First-principles data

With r2SCAN, we obtain for SrSbF$_5$ (Pbcm) a field gradient Vzz (Sr) of 1.38 ×10²¹ V/m², a field gradient's asymmetry (Sr) of 0.08, a quadrupole coupling size (Sr) of 10.2 MHz, a highest NQR line (Sr) of 1.70 MHz, a field gradient Vzz (Sb) of -31.8 ×10²¹ V/m² and a field gradient's asymmetry (Sb) of 0.21.
Calculations on RbZn2MnCl8 (P-1) with r2SCAN+U+rVV10 yield an electron mass (at 4° from [110]) of 1.4 m_e, an electron mass (at 25° from [1−11]) of 5.8 m_e and an electron mass (at 15° from [1−1−1]) of 18 m_e.
With r2SCAN+rVV10, we obtain for Tl$_4$TeSe$_5$ (I4/m) a nearest neighbours (Te–Se) of 2.85 Å and a nearest neighbours (Tl–Se) of 2.98 Å.
With r2SCAN shifted to the HSE06 gap, we obtain for CmMnPO (P4/nmm) a refractive index at long wavelengths of 3.06, an electronic permittivity of 9.39, a refractive index at 589 nm of 3.61, a birefringence at long wavelengths of 0.391, a birefringence at 589 nm of 0.609 and an onset of direct absorption at 1 per μm of 1.72 eV.
Calculations on MgCdS$_2$ (P3m1) with r2SCAN yield an electron density of states mass of 0.23 m_e, an effective density of conduction states at 300 K of 2.7e+18 per cm³, a distance to the next conduction band of 1.79 eV, a hole mass of 1.3 m_e, a hole density of states mass of 2.4 m_e and an effective density of valence states at 300 K of 9.1e+19 per cm³.
With r2SCAN, we obtain for Ni$_5$Ir$_4$Ga$_4$ (I4/m) a site moments (Ir) of 0.09 μB.
With r2SCAN, we obtain for MnGa$_2$Se$_2$S$_2$ (C2) a field gradient Vzz (Mn) of -2.39 ×10²¹ V/m², a field gradient's asymmetry (Mn) of 0.48, a quadrupole coupling size (Mn) of 19.1 MHz, a highest NQR line (Mn) of 5.50 MHz, a field gradient Vzz (Se) of -20.5 ×10²¹ V/m² and a field gradient's asymmetry (Se) of 0.71.
With r2SCAN, we obtain for Er$_9$Fe$_{10}$Ge$_{10}$ (Immm) a mean Bader basin volume (Er) of 16.0 Å³, a mean Bader basin volume (Fe) of 14.2 Å³ and a mean Bader basin volume (Ge) of 22.4 Å³.
Calculations on BaPdGa$_3$ (Cmcm) with r2SCAN yield an elastic constant (C44) of 42.7 GPa, an elastic constant (C55) of 45.6 GPa and an elastic constant (C66) of 38.8 GPa.
Calculations on Li$_3$IrH$_4$ (Cmcm) with r2SCAN yield a distance to the next valence band of 0.00 eV.
With r2SCAN + SOC, we obtain for RaPaO$_2$N (P4/mmm) a r2SCAN gap with the coupling of 1.71 eV.
With r2SCAN+U, we obtain for lithium iron phosphate hydroxide (P$\bar{1}$) a bulk over shear modulus of 1.52, a longitudinal sound speed of 7.33 km/s, a transverse sound speed of 4.33 km/s, a mean sound speed of 4.80 km/s, a Debye temperature of 669 K and a minimum lattice thermal conductivity of 2.0 W/(m K).
Calculations on CdP$_3$ (Pmmn) with r2SCAN yield a permittivity at 633 nm (ε1) of 7.7 and a permittivity at 633 nm (ε2) of 1.5.
With r2SCAN, we obtain for SrAu$_2$Zn$_3$ (P6/mmm) a mean Bader basin volume (Sr) of 18.7 Å³, a mean Bader basin volume (Au) of 23.6 Å³ and a mean Bader basin volume (Zn) of 16.9 Å³.
With r2SCAN, we obtain for SrB$_2$Se$_4$ (P2$_1$/c) an elastic constant (C46) of -8.8 GPa.
Calculations on V$_5$Mo$_3$ (P4/mmm) with r2SCAN yield a permittivity at 633 nm (ε1) of -1.8 and a permittivity at 633 nm (ε2) of 29.